First-principles data

CuAu-I ordered InGaAs$_{2}$ (space group P$\bar{4}$m2), $\mathrm{Si_{In}}$-$\mathrm{V_{In}}$ pair, In and Ga in alternate (001) planes (the real alloy is mostly random), charge -2, atom: As with 2 Ga at 2.45 Å and 1 In at 2.61 Å, 2.2 Å from the defect by r2SCAN meta-GGA → ground-state partial charge on arsenic from Bader analysis -0.54 e, shift in the QTAIM atomic charge of As from its value in the defect-free crystal 0.15 e
GaAs (gallium monoarsenide), $\mathrm{Be_{Ga}}$-$\mathrm{Li_{i}}$ pair, net charge 0 e by r2SCAN meta-GGA → As Bader charge averaged over 3 atoms located 2.2 Å from the center of the defect -0.99 e, Ga Bader charge averaged over 3 atoms located 3.2 Å from the center of the defect 0.58 e, atoms-in-molecules (AIM) charge of one arsenic atom 3.4 Å from the defect's center -0.96 e, As Bader charge averaged over 3 atoms located 3.7 Å from the center of the defect -0.73 e, atoms-in-molecules (AIM) charge of one gallium atom 4.1 Å from the defect's center 0.67 e, Ga Bader charge averaged over 3 atoms located 4.9 Å from the center of the defect 0.67 e